Simulation summary

Formula; Symmetry; Method; Result
intermetallic Fe₂CoPt₆; Fmmm, orthorhombic; r2SCAN; "elastic modulus c11 315 GPa; elastic modulus c12 186 GPa; elastic modulus c13 207 GPa; elastic modulus c22 327 GPa; elastic modulus c23 181 GPa; elastic modulus c33 317 GPa"
Ca₃YTi₄O₁₂ (calcium yttrium titanium oxide); Pm, monoclinic; r2SCAN+U; elastic modulus c46 0.9 GPa
C30H30Dy2N2O16; P-1; r2SCAN+rVV10; "elastic modulus c45 -7.9 GPa; elastic modulus c46 7.4 GPa; elastic modulus c56 -0.4 GPa"
C₁₂H₁₂CrO₆; R3, rhombohedral; r2SCAN+rVV10; "elastic modulus c11 24.3 GPa; elastic modulus c12 7.1 GPa; elastic modulus c13 8.7 GPa; elastic modulus c33 24.9 GPa; elastic modulus c44 5.6 GPa; elastic modulus c14 0.8 GPa"